First-principles data

crystal  symmetry  system  theory  remark  result
baddeleyite-type hafnium dioxide  -  hydrogen-calcium pair (H_i–Ca_Hf), net spin 0 μB at charge +1 and 1 μB at charge 0, in a metastable form at charge 0  HSE06 hybrid DFT  one charge is never the lowest (negative U); the host also self-traps holes; such energies were too low in their lab check  vertical photoionization energy for hole emission from charge state +1 5.48 eV
quartz (silicon(IV) oxide)  P3221, trigonal  sulfur-fluorine pair (S_O–F_O), net spin 1 μB at charge 0 and 0 μB at charge -1, in a metastable form at charge 0  DD-r2SCAN  it has rearranged away from the named sites; one charge is never the lowest (negative U)  transition level ε(0/-1) measured from the VBM 6.25 eV; transition level ε(0/-1) measured down from the CBM 4.33 eV